DFT results

[DFT-HSE06] 4H-SiC, nearest-neighbor C(i)–As(Si) pair, 4H polytype, charge 0, spin 1/2, on the hexagonal site of Si, about Cs symmetry, nucleus: C with 4 Si at 1.85 to 1.91 Å, 2.64 Å from the atom with the most spin, mean of 2 alike: isotropic ¹³C hyperfine coupling constant = 24.8 MHz, b(¹³C) (where A∥ = a + 2b) = 2.72 MHz, net unpaired spin inside the atomic Voronoi polyhedron = 0.025 electrons, Ns↑ − Ns↓ in the atom's PAW sphere = 0.004 electrons, PAW-sphere p spin population of the atom = 0.013 electrons